Simulation summary

orthorhombic intermetallic Y6NiRu in Pmc21
functional: DFT-r2SCAN
mean Y Bader volume: 23.4 Å3
mean Ni Bader volume: 34.6 Å3
mean Ru Bader volume: 39.6 Å3

hexagonal intermetallic Y3IrAg2In3 in P-62m
functional: DFT-r2SCAN
mean Y Bader volume: 16.6 Å3
mean Ir Bader volume: 26.0 Å3
mean Ag Bader volume: 28.3 Å3
mean In Bader volume: 23.8 Å3

orthorhombic intermetallic PrSn2 in Cmmm
functional: DFT-r2SCAN
mean Pr Bader volume: 22.6 Å3
mean Sn Bader volume: 31.6 Å3

monoclinic K3Er2TmO6 (potassium erbium thulium oxide) in C2/m
functional: DFT-r2SCAN
mean K Bader volume: 18.1 Å3
mean Er Bader volume: 12.9 Å3
mean Tm Bader volume: 12.6 Å3
mean O Bader volume: 15.5 Å3

tetragonal Sr2PdPtN (strontium palladium platinum nitride) in P4/mmm
functional: DFT-r2SCAN
mean Sr Bader volume: 18.6 Å3
mean Pd Bader volume: 33.8 Å3
mean Pt Bader volume: 26.2 Å3
mean N Bader volume: 12.3 Å3

rhombohedral K4CdAs2 (potassium cadmium arsenide) in R-3m
functional: r2SCAN+rVV10
mean K Bader volume: 26.2 Å3
mean Cd Bader volume: 41.8 Å3
mean As Bader volume: 55.4 Å3

tetragonal Sr4BiAs2 (strontium bismuth arsenide) in I-42d
functional: r2SCAN+rVV10
mean Sr Bader volume: 21.0 Å3
mean Bi Bader volume: 52.0 Å3
mean As Bader volume: 44.5 Å3

triclinic C13H22O5 in P-1
functional: r2SCAN+rVV10
mean C Bader volume: 7.3 Å3
mean H Bader volume: 6.3 Å3
mean O Bader volume: 15.1 Å3

monoclinic intermetallic La2PdIn2 in C2/m
functional: DFT-r2SCAN
mean La Bader volume: 26.0 Å3
mean Pd Bader volume: 26.5 Å3
mean In Bader volume: 33.2 Å3

Ag2CdSiO4 in I-4
functional: DFT-r2SCAN
mean Ag Bader volume: 17.9 Å3
mean Cd Bader volume: 14.9 Å3
mean Si Bader volume: 2.8 Å3
mean O Bader volume: 13.2 Å3

tetragonal Y2FeIr4Ge3 (yttrium iron iridium germanide) in P-4m2
functional: DFT-r2SCAN
mean Y Bader volume: 14.9 Å3
mean Fe Bader volume: 12.0 Å3
mean Ir Bader volume: 22.5 Å3
mean Ge Bader volume: 14.4 Å3

triclinic C9H12N2O3S in P-1
functional: r2SCAN+rVV10
mean C Bader volume: 9.1 Å3
mean H Bader volume: 5.7 Å3
mean O Bader volume: 16.4 Å3
mean N Bader volume: 18.0 Å3
mean S Bader volume: 17.1 Å3

orthorhombic AlOCl in Pmmn
functional: r2SCAN+rVV10
mean Al Bader volume: 3.5 Å3
mean O Bader volume: 12.9 Å3
mean Cl Bader volume: 27.8 Å3

triclinic intermetallic Ti5Ta4Nb2 in P-1
functional: DFT-r2SCAN
mean Ti Bader volume: 14.2 Å3
mean Ta Bader volume: 20.9 Å3
mean Nb Bader volume: 20.1 Å3

hexagonal intermetallic RbNa6Hg4 in P-6m2
functional: DFT-r2SCAN
mean Rb Bader volume: 37.0 Å3
mean Na Bader volume: 12.5 Å3
mean Hg Bader volume: 57.6 Å3

monoclinic La6IrPt2N (lanthanum iridium platinum nitride) in P21/c
functional: DFT-r2SCAN
mean La Bader volume: 25.1 Å3
mean Ir Bader volume: 31.7 Å3
mean Pt Bader volume: 36.3 Å3
mean N Bader volume: 16.4 Å3